tetragonal CaAg2GaGe in I4mm, constrained to the SrAg2GaGe lattice; MACE-MPA-0 (machine-learned potential) (remark: without LO-TO splitting); maximum zone-center phonon frequency (no LO-TO splitting) 178 cm-1
monoclinic Lu2InSn3O6 in C2/m, (010) in-plane biaxial strain of -1%; HSEsol+SOC; average volume per atom 15.8 Å^3/atom
monoclinic W2AlGaS8 in Cm; DFT-r2SCAN; D_calc 5.209 g/cm3; ⟨dNN⟩ 2.321 angstrom; lattice parameter a 11.15 angstrom; lattice parameter b 6.790 angstrom; c 6.127 angstrom; interaxial angle β in the conventional cell 97.56 deg
ScVO4 in P2/c; DFT-PBEsol; lowest zone-centre optic mode frequency (negative when imaginary) 82.34 cm-1; relative permittivity εr (electronic contribution, averaged over directions) 6.707; long-wavelength index of refraction (isotropic average) 2.590